1. InGaZnO4 in a low-density amorphous state at 4.75 g/cm³, Zn atom (bonded to 4 O; 3.75 Å from the defect) at interstitial H (charge -1; as H on metal; nearest metals Zn at 1.6 Å, In at 2.1 Å, Zn at 2.1 Å, Ga at 3.0 Å and In at 3.2 Å): LAK on r2SCAN geometries (remark: such values missed their lab check; a learned potential made the glass; usually not the lowest form at this charge) C_Q(⁶⁷Zn) 26.6 MHz